First-principles data

Calculations on the Ga_Mg defect in magnesium oxide in Fm-3m (charge 0, spin 1/2, about Oh symmetry, nucleus: Mg with 6 O at 2.10 to 2.11 Å, 2.99 Å from the atom with the most spin, mean of 12 alike) with DD-PBE0 on HSE06 geometries (remark: this charge is never the stable one) yield a quadrupole coupling eQVzz/h of ²⁵Mg of 0.97 MHz and a net spin on the atom (in its Voronoi cell) of 0.001 electrons.